First-principles data

compound & symmetry & case & method & remark & N(E) within ~0.4 eV of E$_{F}$ [states/eV per atom] \\
\hline
orthorhombic TiPtNiAl$_{3}$ & Amm2 & Ti-site Mg, 25% Mg doping & DFT-LDA & - & 0.521 \\
NiAs-type SnCu & - & Cu-site Co, 1/16 substitution & DFT (PBE) & - & 0.325 \\
tetragonal In & I4/mmm & - & revPBE & - & 0.461 \\
hexagonal ZrNiAl & P$\bar{6}$2m & - & vdW-DF-cx & - & 0.585 \\
trigonal Pb$_{3}$Ge$_{2}$Si & P3m1 & neutral Pb monovacancy (next to 4 Ge), cell size N$_{atoms}$ = 24 & DFT (PBEsol) & - & 0.311 \\
trigonal NbSi$_{2}$ & P3$_{2}$12 & - & TPSS & doubtful: the average over energy may be far from the value at the Fermi level itself, and can even change the other way & 0.319 \\
cubic ordered Sn$_{0.875}$Ge$_{0.125}$ & P$\bar{4}$3m & - & DFT-LDA & - & 0.102 \\
monoclinic ordered Ta$_{0.6}$Nb$_{0.4}$C & C2/m & neutral C monovacancy (site 1 of 3), cell size N$_{atoms}$ = 30 & DFT (PBE) & - & 0.342 \\
trigonal ordered Ba$_{0.5}$Sr$_{0.5}$Si$_{2}$ & P$\bar{3}$m1 & Si-site In (site 1 of 2), 1/16 substitution & RPBE & - & 0.326 \\
Sc3Al & P63/mmc & Y substituting for Sc, 16.7% Y & DFT-LDA & - & 1.348 \\
fcc Ti & - & - & r2SCAN meta-GGA & - & 1.559 \\
orthorhombic MoSiO$_{4}$ & Cmmm & O-site F (next to 1 Si), 6.25% F doping & DFT (PBE) & doubtful: the cells may differ in a second way, such as a distortion that only some of them made, so their differences needn't come from the stated change & 0.189 \\
trigonal Si$_{3}$C & P3m1 & - & LAK & - & 0.082 \\
monoclinic Si$_{6}$GeCSn$_{4}$ & C2 & - & vdW-DF-cx & - & 0.108 \\
Si5C & I-4m2 & neutral C vacancy, 30-atom cell & RPBE & - & 0.136 \\
orthorhombic K$_{2}$TiWO$_{6}$ & Amm2 & O-site N (next to 1 W), 1/18 substitution & r2SCAN meta-GGA & doubtful & 0.146 \\